DFT results

Ti2ZnBi in I4/mmm
functional: r²SCAN
density: 7.08 g/cm^3
energy relative to the most stable decomposition products: 225 meV atom⁻¹
cohesive energy E$_c$: 3.32 eV atom⁻¹
density of states at the Fermi level: 0.57 per eV per atom

orthorhombic YBiO$_3$ in Ibca, no spin
functional: r²SCAN
density: 7.17 g/cm^3
cohesive energy E$_c$: 5.50 eV atom⁻¹

Cs3(CO3)Cl in R-3c
functional: r²SCAN+rVV10
density: 4.00 g/cm^3
energy relative to the most stable decomposition products: 61 meV atom⁻¹
cohesive energy E$_c$: 4.47 eV atom⁻¹

trigonal TaZnCN in P3m1
functional: r²SCAN
density: 9.77 g/cm^3
energy relative to the most stable decomposition products: 321 meV atom⁻¹
cohesive energy E$_c$: 5.82 eV atom⁻¹

monoclinic RbGa$_3$Te$_4$ in Cm
functional: r²SCAN+rVV10
density: 4.89 g/cm^3
energy relative to the most stable decomposition products: 42 meV atom⁻¹
cohesive energy E$_c$: 3.08 eV atom⁻¹

WTc2Ge in Fm-3m
functional: r²SCAN
density: 12.98 g/cm^3
energy relative to the most stable decomposition products: -7 meV atom⁻¹
cohesive energy E$_c$: 6.19 eV atom⁻¹
density of states at the Fermi level: 0.28 per eV per atom

Sr7Bi23O40 in C2/m
functional: r²SCAN+rVV10
density: 7.82 g/cm^3
energy relative to the most stable decomposition products: 82 meV atom⁻¹
cohesive energy E$_c$: 4.29 eV atom⁻¹
density of states at the Fermi level: 0.12 per eV per atom

orthorhombic Cs$_2$Cd$_3$S$_4$ in Pnma
functional: r²SCAN+rVV10
density: 4.66 g/cm^3
energy relative to the most stable decomposition products: -39 meV atom⁻¹
cohesive energy E$_c$: 3.05 eV atom⁻¹